H_i defect in amorphous In-Zn oxide, cation ratio In:Zn = 1:2, site-averaged; HISS (remark: a learned potential made the glass; not checked against measurements; some of its traps are shallow in r2SCAN, and may ionise in a larger cell); energy of a hydroxyl with two nearby trapped electrons relative to the hydride in charge state -1: -0.07 eV
interstitial hydrogen in amorphous indium gallium zinc oxide (In:Ga:Zn = 10:1:1), site-averaged; r2SCAN (remark: a learned potential made the glass; not checked against measurements; some of its traps are shallow in r2SCAN, and may ionise in a larger cell); energy of a hydroxyl with two nearby trapped electrons relative to the hydride in charge state -1: -0.35 eV
interstitial hydrogen in amorphous indium gallium zinc oxide (In:Ga:Zn = 4:2:3), site-averaged; HSE06 (remark: a learned potential made the glass; not checked against measurements; some of its traps are shallow in r2SCAN, and may ionise in a larger cell); energy of a hydroxyl with two nearby trapped electrons relative to the hydride in charge state -1: -0.45 eV
H_i defect in amorphous Ga-Zn oxide, cation ratio Ga:Zn = 1:5, site-averaged; r2SCAN (remark: a learned potential made the glass; not checked against measurements; some of its traps are shallow in r2SCAN, and may ionise in a larger cell); energy of a hydroxyl with two nearby trapped electrons relative to the hydride in charge state -1: -0.05 eV